{"formula": "Br6Ga2Ra", "case": "two-dimensional structure", "xc": "HSE06", "electron affinity χ [eV]": 2.96}
{"formula": "BaClNSr(11-20) slab", "sg": "R3m, no. 160", "case": "slab thickness = 3.9 Å", "xc": "r²SCAN", "electron affinity χ [eV]": 1.15}
{"formula": "Sr2CN2F2", "sg": "P-3m1", "case": "(11-20) surface, 8.0 Å film", "xc": "optB88-vdW", "electron affinity χ [eV]": 1.58}
{"formula": "ClCrO", "case": "N-on-O substitution in a sheet, x_N = 12.5%", "xc": "r²SCAN", "remark": "doubtful", "electron affinity χ [eV]": 6.30}
{"formula": "ilmenite-type Cl3MnNa(10-11) slab", "case": "slab thickness = 5.4 Å", "xc": "HSE06", "electron affinity χ [eV]": 1.99}
{"formula": "O4SrTe(010) slab", "sg": "P2/c, no. 13", "case": "slab thickness = 12.1 Å", "xc": "TASK", "electron affinity χ [eV]": 2.18}
{"formula": "BiLiSr(100) slab", "sg": "Pnma, no. 62", "case": "slab thickness = 8.1 Å", "xc": "HSEsol", "electron affinity χ [eV]": 3.22}
{"formula": "Ba5Bi2O2", "sg": "C2/m", "case": "(010) surface, 5.5 Å film", "xc": "PBEsol+D3", "electron affinity χ [eV]": 0.64}